Calculated properties

[PET-MAD-S 1.6 (machine-learned potential)] TlSe-type In0.5Ga0.5Se, at 1 GPa: volume = 25.3 Å³ per atom
[M06-SX] Mg2Cd4Se4TeS (Cm, #8), on the lattice of Mg2Zn4Se4TeS (remark: doubtful: a control may not isolate what it is meant to, or may not be quite as described): theoretical smallest direct gap = 2.251 eV, hole mass (harmonic mean over directions) = 0.446 m_e
[DFT-PBEsol] Hf2TaVGe2 (Immm, #71) (remark: without LO-TO splitting): highest zone-center phonon frequency = 312 cm⁻¹
[r2SCAN+D3(BJ)] C6Cl6 (P21/c, #14), +1% biaxial strain in the (100) plane, other dimensions held: mean electron effective mass = 0.81 electron masses
[DFT-PBEsol] Sb7O5F11 (C2, #5): formation energy = -2.02 eV per atom
[DFT-r2SCAN] ZrHf4Co (P4/mmm, #123), -2.4% uniaxial strain along [001]: density of states within about 0.2 eV of the Fermi level = 1.035 states/eV per atom, uniaxial stress, positive in tension = -2.085 GPa
[DFT-PBEsol] Co4NiCu3 (R-3m, #166), +1% biaxial strain in the (10-10) plane, other dimensions held: density of states within about 0.2 eV of the Fermi level = 1.086 states/eV per atom, spin polarisation near the Fermi level = -72.25 %, largest spin moment on one atom = 1.627 μB, mean in-plane stress, positive in tension = 4.491 GPa
[DFT-PBEsol] Rb2Ag2HfSe4 (C222, #21): mean electron effective mass = 0.30 electron masses